Calculated properties

Within DFT (LDA), CFN (Imm2) is found to have a mean electron mass of 0.87 electron masses.

O4S3TeZr4 (I4mm) was studied in r2SCAN+D3(BJ) (remark: doubtful), where its mean electron mass equals 0.43 electron masses.